First-principles data

tetragonal ordered Zr0.75Ti0.25O2 (space group I-42m), neutral oxygen vacancy defect (3-fold site), vs. pure elements, 24 atoms/cell by HSE06 (remark: doubtful: it includes the strain energy of another functional's geometry) -> formation energy 6.01 eV
Mg2C3 (space group C2/m), Al substituting for Mg, 1 in 24 by HSE06 -> calculated widest gap near the Fermi level 1.855 eV, calculated gap between filled and empty levels 0.000 eV
monoclinic YPd4Zn8 (space group C2/m), neutral zinc vacancy defect (12-fold site), supercell of 26 atoms by r²SCAN -> density of states within about 0.4 eV of the Fermi level 0.434 states/eV per atom
tetragonal AgCuSb (space group I4/mmm) by MACE-MPA-0 (machine-learned potential) (remark: without LO-TO splitting) -> highest zone-center phonon frequency 143 cm-1
tetragonal Ti5Pt3 (space group P-4m2), neutral platinum vacancy defect (14-fold site), supercell of 32 atoms by HSE06 -> density of states within about 0.4 eV of the Fermi level 0.620 states/eV per atom
hexagonal RuIr(11-20) (space group P-6m2), 6.8 Å slab by r²SCAN -> surface energy 3.44 J/m2
W5MoN6 (space group P3m1), neutral W vacancy (site 5 of 5), 48-atom cell by optPBE-vdW -> density of states within about 0.4 eV of the Fermi level 0.613 states/eV per atom
triclinic Zr4N3 (space group P-1), nitrogen-site oxygen (site 1 of 2), on 1 of 12 sublattice sites by r²SCAN -> substitution energy -1.47 eV
cubic Sr3Nb4O12 (space group Im-3), neutral niobium vacancy defect, vs. pure elements, 38 atoms/cell by r²SCAN -> formation energy 7.35 eV
orthorhombic SrMgSn(1 0 0) (space group Pnma), 16.2 Å slab by LDA -> work function 4.31 eV
Nb8Pd, slab model of the (001) surface, ~14 Å slab cut parallel to {110} of the cubic parent structure, with Zr occupying the outermost Nb sites by GGA-PBEsol -> mean distance to the nearest neighbour 2.786 Å, height between the outermost atoms 11.60 Å, distance from a replaced site to the nearest atom of the rest of the film 2.819 Å
tetragonal TiCu4ZnAl2 (space group P4/mmm) by r²SCAN -> lattice constant a 4.009 Å, lattice constant c 6.545 Å
monoclinic ZnIn5Ga4 (space group C2/m) by r²SCAN (remark: doubtful) -> density of states within about 0.2 eV of the Fermi level 0.359 states/eV per atom
orthorhombic KPbBr3 (space group Cmcm) by r²SCAN -> density 4.610 g/cm³, mean distance to the nearest neighbour 3.080 Å, lattice constant a 4.392 Å, lattice constant b 14.39 Å, lattice constant c 11.07 Å, mean distance from K to its 8 nearest neighbours 3.476 Å
wurtz-stannite Cu2CdSiS4, sulfur-site tellurium (site 2 of 3), on 1 of 16 sublattice sites by r²SCAN -> substitution energy 1.37 eV
triclinic Ir7Rh3 (space group P-1), rhodium-site platinum (next to 12 Ir), on 1 of 9 sublattice sites by GGA-PBEsol -> substitution energy 0.38 eV
HfTiS2Se2 (space group C2/m) by rev-vdW-DF2 -> calculated band gap 0.00 eV
rhombohedral ordered ZnS0.5Te0.5 (space group R3m), neutral zinc vacancy defect (next to 3 S and 1 Te), supercell of 32 atoms by r²SCAN -> mean outward shift of the defect site's first shell of neighbours -0.050 Å, largest shift of a host atom 0.260 Å
8H-ZnS by r2SCANh -> calculated widest gap near the Fermi level 3.396 eV, calculated gap between filled and empty levels 3.396 eV; vs experimental value: band gap 3.83 eV (8H)
tetragonal SrCd2Ge2 (space group I4/mmm) by GGA-PBEsol -> density of states within about 0.4 eV of the Fermi level 0.366 states/eV per atom
Al4NP3 (space group Amm2), Pb substituting for Al (next to 4 P), 1 in 24 by SOGGA (remark: doubtful: it includes the strain energy of another functional's geometry) -> substitution energy 2.23 eV
orthorhombic Ca3FeN3(0 0 1) (space group Cmcm), 7.4 Å slab by PBEsol+DMFT -> largest lasting moment of a d shell in the paramagnet 2.828 μB, largest instantaneous moment of a d shell 3.085 μB
hexagonal Y5Si3 (space group P63/mcm) by OFR2 -> density of states within about 0.4 eV of the Fermi level 0.617 states/eV per atom
rhombohedral ordered CdS0.6Te0.4(11-20) (space group R3m), 4.3 Å slab by optPBE-vdW -> electron affinity 3.90 eV